First-principles data

According to r2SCAN, Ta<sub>5</sub>Nb<sub>3</sub>Ru [Imm2] has a mean nearest-neighbour (NN) distance of niobium for a coordination number of 8 of 2.833 Å.

At the PBEsol level, Ta<sub>2</sub>NbW<sub>6</sub>Al<sub>3</sub> [Immm] shows a mean nearest-neighbour (NN) distance of niobium for a coordination number of 8 of 2.727 Å.

At the HSE06 level, Li<sub>3</sub>Ta<sub>2</sub>NbCo<sub>3</sub>Al<sub>3</sub> [Imm2] shows a mean nearest-neighbour (NN) distance of niobium for a coordination number of 8 of 2.543 Å.

According to r2SCAN, Ta<sub>5</sub>NbS<sub>8</sub> [Pm] has a mean nearest-neighbour (NN) distance of niobium for a coordination number of 8 of 2.617 Å and a mean nearest-neighbour (NN) distance of tantalum for a coordination number of 8 of 2.610 Å.